Ta3B4 (space group Immm, No. 71) ((101) single crystal, transport along [010], fully diffuse surface scattering (p = 0)) was studied in r2SCAN + a Boltzmann size-effect model (remark: not checked against measurements; its bulk resistivity comes from a calculation that missed its lab check), where its thin-film resistivity at 295 K and 5 nm thickness equals 24.6 uOhm cm, its thin-film resistivity at 295 K and 10 nm thickness equals 17.4 uOhm cm and its thin-film resistivity at 295 K and 20 nm thickness equals 13.6 uOhm cm.